Computed values

PBEsol run on lithium aluminum gallium iodide (Li2AlGaI8) in C2, +1.5% [001] uniaxial strain finished: strain-induced change in total energy = 0.134 meV/atom, uniaxial stress σ (positive in tension) = 0.073 GPa
r2SCAN run on LaYFe2Ge2Si4 in Amm2, lattice fixed to that of LaYRu2Ge2Si4 finished: wavenumber of the lowest-lying optical phonon at the Brillouin zone centre (negative if imaginary) = 78.49 1/cm
PET-OMat-S (machine-learned potential) run on Al2B3N5 in R3m, at 20 GPa finished: volume = 7.3 A^3/atom
r2SCAN run on Ag2InGaS4 in I-42m finished: volume = 23.0 A^3/atom
LDA run on LiC2S2 in C2/m finished: calculated VBM–CBM gap = 0.34 eV
MS0 run on rubidium potassium lanthanum iodide (RbK2LaI6) in R3 finished: volume = 52.2 A^3/atom
PBEsol run on CdIn2GeSbAs3 in Cm finished: Voigt–Reuss–Hill shear modulus = 25.00 GPa, VRH Young's modulus = 64.98 GPa, max. Γ phonon freq. (computed cell) = 247.7 1/cm, enthalpy of mixing ΔH_mix from the I-42m end members CdIn2GeAs4 and CdIn2GeSb4 = 11.16 meV/atom, polycrystalline Poisson's ratio ν (Hill average) = 0.299, vL (polycrystal) = 3.937 km s⁻¹
PBEsol run on TiGe3O8 in C2/m finished: calculated VBM–CBM gap = 1.71 eV
RPA@r2SCAN run on NbS2H in R3m finished: E_form = -0.99 eV per atom
PBEsol run on Li2PbGeTe3Se in Cm finished: E_form = -0.51 eV per atom
GAM run on Cd6Se2TeS3 in P1 finished: calculated min. direct gap = 0.689 eV
PET-MAD-S 1.6 (machine-learned potential) run on vanadium rhenium copper arsenide (V4ReCu3As4) in I4mm finished: Voigt–Reuss–Hill shear modulus = 44.83 GPa, VRH Young's modulus = 122.2 GPa, max. Γ phonon freq. (computed cell) = 328.8 1/cm, polycrystalline Poisson's ratio ν (Hill average) = 0.363, vL (polycrystal) = 4.954 km s⁻¹, aggregate shear-wave velocity VS = 2.297 km s⁻¹
PBEsol run on Mg-La-Pt-Au compound MgLaPtAu in R3m finished: wavenumber of the lowest-lying optical phonon at the Brillouin zone centre (negative if imaginary) = 81.09 1/cm, e-ph resistivity at 300 K (I ∥ ab) = 12.65 μΩ cm, c-axis electron-phonon resistivity at 300 K = 27.74 μΩ cm, λ = 0.274, mean free path of electrons at 300 K = 11.32 nm
r2SCAN run on titanium dioxide-II in Pbcn, (001) in-plane biaxial strain of -1% finished: static dielectric constant κ = 63.2; vs measured: unstrained TiO2 (rutile, P42/mnm): static permittivity 85 (microwave substrate)
r2SCAN run on A15 Nb3Au, (110) in-plane biaxial strain of +0.5% finished: calculated density = 11.08 g/cm^3, average nearest-neighbor distance = 2.685 Å, shortest bond length from Nb to its first coordination sphere = 2.604 Å, longest Nb bond length in the first coordination shell = 3.213 Å, strain along the (110) plane normal = -0.531 %
LDA run on Cd3HgS2Te2 in P3m1, -1% [0001] uniaxial strain finished: volume = 28.8 A^3/atom
r2SCAN+D3(BJ) run on TaZr2S5Se in P3m1, lattice fixed to that of TaMo2S5Se finished: near-Fermi-level density of states (DOS, window half-width ≈ 0.2 eV) = 0.390 states/eV per atom
evGW@r2SCAN run on TlGaO2Cl2 in C2/c finished: calculated VBM–CBM gap = 3.64 eV
PBEsol run on yttrium scandium indium nitride (YSc4InN6) in P-3m1 finished: compression modulus = 198 GPa
PBEsol run on Li2PbGeTe4 in I-42m finished: wavenumber of the lowest-lying optical phonon at the Brillouin zone centre (negative if imaginary) = -27.78 1/cm
PET-MAD-S 1.6 (machine-learned potential) run on Be2Pb3S3Se2 in R-3m finished: volume = 21.2 A^3/atom
PBEsol run on Mn-Fe-Pt-Ni compound MnFePt2Ni4 in C222 finished: E_form = -0.14 eV per atom
r2SCAN run on Ga2AlP2As in P3m1, (0001) in-plane biaxial strain of +3.6% finished: strain-induced change in total energy = 30.07 meV/atom, average in-plane stress (tensile positive) = 6.049 GPa
PBEsol run on zirconium titanium vanadium arsenide (Zr4TiV3As4) in C2/m finished: E_form = -0.96 eV per atom